Computed values

2-atom Sb cluster on the TiN(111) surface terminated with a monolayer of NH substituting for the next N layer, most stable configuration found, no reaction with the surface; GGA-PBEsol (remark: the same calculation in r2SCAN+rVV10 missed its lab check; an idealized termination); cluster binding energy per atom vs. separated adatoms on the surface (positive = bound) 1.59 eV; dissociation energy for loss of one atom as an isolated adatom 3.18 eV; mean adsorption energy per atom relative to free atoms (positive = exothermic) 1.95 eV
a 4-atom Al cluster on Si(111), with one CH3 on each top Si atom, lowest form found, unreacted with the surface; rev-vdW-DF2 (remark: the same calculation in r2SCAN+rVV10 missed its lab check); cluster binding energy per atom vs. separated adatoms on the surface (positive = bound) 1.35 eV; dissociation energy for loss of one atom as an isolated adatom 1.99 eV; E_f/atom, referenced to the bulk metal 1.76 eV; mean adsorption energy per atom relative to free atoms (positive = exothermic) 1.58 eV; energy cost of dividing into two surface-bound clusters with 2 and 2 atoms 2.49 eV
3-atom Ag cluster on Ru(0001), with a full layer of H in fcc hollows, most stable configuration found, no reaction with the surface; RPBE (remark: the same calculation in r2SCAN+rVV10 missed its lab check); cluster binding energy per atom vs. separated adatoms on the surface (positive = bound) 0.30 eV; dissociation energy for loss of one atom as an isolated adatom 0.77 eV; E_f/atom, referenced to the bulk metal 0.60 eV; mean adsorption energy per atom relative to free atoms (positive = exothermic) 1.41 eV
Cu(111)-supported In2 cluster, most stable configuration found, no reaction with the surface; r2SCAN+rVV10 (remark: this method missed its lab check); cluster binding energy per atom vs. separated adatoms on the surface (positive = bound) 0.00 eV; dissociation energy for loss of one atom as an isolated adatom 0.00 eV; mean adsorption energy per atom relative to free atoms (positive = exothermic) 2.92 eV
In_6 on the α-cristobalite SiO2(101) surface, surface F concentration 4.9 nm⁻², most stable configuration found, no reaction with the surface; GGA-PBEsol (remark: the same calculation in r2SCAN+rVV10 missed its lab check; the program warned about an electronic state); cluster binding energy per atom vs. separated adatoms on the surface (positive = bound) 1.57 eV; dissociation energy for loss of one atom as an isolated adatom 2.49 eV; mean adsorption energy per atom relative to free atoms (positive = exothermic) 1.74 eV; energy cost of dividing into two surface-bound clusters with 4 and 2 atoms 3.08 eV
Ir_4 cluster on 1L-MoS2, most stable configuration found, no reaction with the surface; HSE06+D3(BJ)//r2SCAN+rVV10 (remark: the same calculation in r2SCAN+rVV10 missed its lab check); cluster binding energy per atom vs. separated adatoms on the surface (positive = bound) 1.20 eV; mean adsorption energy per atom relative to free atoms (positive = exothermic) 4.28 eV
a 2-atom Cu cluster on bare α-Al2O3(0001), lowest form found, unreacted with the surface; HSE06+D3(BJ)//r2SCAN+rVV10 (remark: the same calculation in r2SCAN+rVV10 missed its lab check; the flat form isn't level); cluster binding energy per atom vs. separated adatoms on the surface (positive = bound) 1.06 eV; dissociation energy for loss of one atom as an isolated adatom 2.12 eV; mean adsorption energy per atom relative to free atoms (positive = exothermic) 2.12 eV
W(110)-supported Ir6 cluster, most stable configuration found, no reaction with the surface; RPBE (remark: the same calculation in r2SCAN+rVV10 missed its lab check); cluster binding energy per atom vs. separated adatoms on the surface (positive = bound) 0.16 eV; dissociation energy for loss of one atom as an isolated adatom 0.19 eV; E_f/atom, referenced to the bulk metal -0.63 eV; mean adsorption energy per atom relative to free atoms (positive = exothermic) 7.16 eV; energy cost of dividing into two surface-bound clusters with 4 and 2 atoms 0.56 eV; energy cost of dividing into two surface-bound clusters with 3 and 3 atoms 0.63 eV